DFT results

formula	space group	system	theory	adsorption energy of whole N2 in r2SCAN [eV]
PrGeBi	Cmcm	(010) surface plane	DFT-r2SCAN	-0.59
BaAuAs	P63/mmc	(10-12) surface plane	DFT-r2SCAN	-0.15
Co4AlGe3	R3	(10-11) surface plane	DFT-r2SCAN	-0.95
Ca2Rh3Si	R-3m	(0001) surface	DFT-r2SCAN	-1.15
Sr8Ga7	P213	(100) surface plane	DFT-r2SCAN	-1.38
Fe13Ga3	Pm-3m	(110) surface	DFT-r2SCAN	-1.03
Ca4Ge2O	P21/m	(010) surface plane	DFT-r2SCAN	-0.93
Sr8Bi5As	I-4	(100) surface plane	DFT-r2SCAN	-0.20
Hf3GeN2	P63/mmc	(10-10) surface	DFT-r2SCAN	-1.03
CoGeAs	P21/c	(100) surface	DFT-r2SCAN	-0.65
HfZrO	P21/c	(011) surface plane	DFT-r2SCAN	-3.18
La2PdGa3	Cm	(20-1) surface plane	DFT-r2SCAN	-0.62
CaPt4Si2	Pnma	(001) surface plane	DFT-r2SCAN	-0.24
Ti3InN	Pm-3m	(100) surface plane	DFT-r2SCAN	-2.92
LaCoIn4	Cmcm	(112) surface plane	DFT-r2SCAN	-1.19
MgHf3N4	Pm-3m	(100) surface plane	DFT-r2SCAN	-0.39